DFT results

Formula  Space group  Functional  Remark  Result  measured
BeY2O4  P21/c  r²SCAN  -  formation energy per atom -3.55 eV per atom  -
Co2CrVSi2  Pmc21  r²SCAN  -  B0 176 GPa  -
CuRuFeMnTi2  Pmm2  r²SCAN  -  density ρ 7.52 g/cm³; signed distance to the hull of all other phases (positive above) 105 meV atom⁻¹; cohesive energy of the solid 4.86 eV per atom; electronic density of states at the Fermi level N(EF) 0.40 per eV per atom  -
Mg3SbAs  P3m1  HSE06+D3  -  theoretical band gap Eg 1.02 eV  -
Li5Ba4B30  P4/m  r²SCAN  the magnetic order is undecided  magnetization M 0.02 μB/atom  -
GeO2  I-42d  r²SCAN  -  density ρ 3.62 g/cm³; cohesive energy of the solid 4.93 eV per atom  GeO2 (rutile structure, P42/mnm): density 6.279 g/cm³ (298 K); GeO2 (rutile, P42/mnm): cohesive energy 340.9 kcal/mol
Fe3Ni2Cu3  P2/m  r²SCAN  the magnetic order is undecided  magnetization M 1.22 μB/atom  -
InZn2N  P1  r²SCAN  -  formation energy per atom -0.01 eV per atom  -